Simulation summary

| formula | symmetry | method | largest spin moment within a sphere [μB] | best other order less best altermagnet [meV per magnetic atom] |
|---|---|---|---|---|
| CuGdGe | P6_3/mmc, No. 194 | DFT (r2SCAN) | 7.09 | -4.8 |
| O3SrV | P4/mbm, No. 127 | r2SCAN+U | 0.74 | -68 |